compound	symmetry	functional	remark	result
LiAgV2O4F4	P2/c	DFT-r2SCAN	-	frequency of the most intense IR-active phonon 682 cm⁻¹; integrated intensity of the strongest infrared absorption band 1491 km/mol; summed IR intensity ΣI_IR 8171 km/mol; highest polar longitudinal optical phonon frequency 979 cm⁻¹
CaFe2Si4O12	C2	r²SCAN+U and HSE06	signs depend on the cell's orientation	piezo constant e14 0.39 C/m²; piezo constant e16 -0.53 C/m²; piezo constant e21 -0.31 C/m²; piezo constant e22 -0.22 C/m²; piezo constant e23 -0.06 C/m²; piezo constant e25 0.23 C/m²
HgZnS2	Pmn21	DFT-r2SCAN	signs depend on the cell's orientation	optical-phonon contribution to the Pockels tensor element r33 4.52 pm/V; optical-phonon contribution to the Pockels tensor element r51 -3.07 pm/V; optical-phonon contribution to the Pockels tensor element r13 -3.00 pm/V; optical-phonon contribution to the Pockels tensor element r23 -1.21 pm/V; optical-phonon contribution to the Pockels tensor element r42 -0.71 pm/V
Sr2(SeO4)F2	C2/c	DFT-r2SCAN	-	cV(298 K) 0.503 J/(g K)